First-principles data

| Compound | Symmetry | Theory | Result |
|---|---|---|---|
| Li2ZnGeSe4 | Pc | r²SCAN | B/G ratio 2.10; vl 3.84 km s⁻¹; transverse wave speed cT 2.07 km s⁻¹; average elastic wave velocity vm 2.31 km s⁻¹; characteristic Debye temperature Θ 241 K; amorphous limit of the lattice thermal conductivity 0.54 W m-1 K-1 |
| monoclinic Zn₄AgIr | C2/m, No. 12 | r²SCAN | formation enthalpy -0.1 eV atom⁻¹ |